Simulation summary

amorphous Si4O5N2, one CH4 molecule, at one cell's lowest site, centred 3.24 Å from the nearest atom of the undisturbed glass, closest contact H to O 2.46 Å, at rest
functional: r2SCAN+rVV10
remark: a learned potential made the glass
harmonic wavenumber ν̃ of the highest-frequency guest mode in a rigid glass matrix: 3160 cm⁻¹
harmonic vibrational frequency of the guest's 2nd highest mode with the glass atoms frozen: 3140 cm⁻¹
3rd highest harmonic vibrational wavenumber of the guest in the rigid glass: 3140 cm⁻¹
4th largest harmonic wavenumber of the guest species with the host immobilized: 3020 cm⁻¹
5th largest harmonic wavenumber of the guest species with the host immobilized: 1540 cm⁻¹
6th largest harmonic wavenumber of the guest species with the host immobilized: 1540 cm⁻¹

C40 moly disilicide, point defect N_i, at the chemical-potential limit giving the lowest formation energy, Δμ(N) = -1.87 eV (elemental reference)
functional: r2SCAN with HSE06 band edges
remark: an unsure finite-size correction; a lower state may be missing; not checked against measurements
E_f(q = -1, EF = E_VBM): 4.95 eV
formation energy with the Fermi level at midgap: 4.68 eV

a-In–Ga–Zn–O with cation ratio In:Ga:Zn = 4:1:1, O atom (neighbours Zn at 2.02 Å (which has 5 O), In at 2.15 Å (6 O), In at 2.17 Å (6 O), In at 2.20 Å (5 O)), defect-free quenched model 4 in its rearranged, lower-energy state, convolved with a 1 eV broadening function, energy axis calibrated on the observed ZnO peak
functional: LAK with a full core hole on r2SCAN geometries
remark: not checked against measurements; a learned potential made the glass
O K-edge absorption intensity at the top of peak 1 of 2 (as a cross section): 1.00 Mb
absolute height of the 2nd of 2 peaks in the oxygen K-edge absorption spectrum: 0.86 Mb

amorphous InGaZnO4 of low density (4.75 g/cm³), O atom (neighbours Ga at 1.86 Å (which has 4 O), Zn at 1.96 Å (4 O), In at 2.10 Å (4 O); 3.12 Å from the defect) at an O vacancy (charge +1; the missing O was bonded to 2 In and 1 Ga; nearest metals Ga at 1.9 Å, In at 2.0 Å, In at 2.5 Å, Ga at 3.3 Å and In at 3.7 Å)
functional: r2SCAN meta-GGA
remark: not checked against measurements; a learned potential made the glass; this form is never the stable one in HSE06
isotropic component of the ¹⁷O hyperfine tensor: -46.5 MHz
smallest-magnitude ¹⁷O A-tensor principal component: -35.6 MHz
intermediate-magnitude principal component of the oxygen-17 hyperfine interaction: -36.0 MHz
largest-magnitude ¹⁷O A-tensor principal component: -67.9 MHz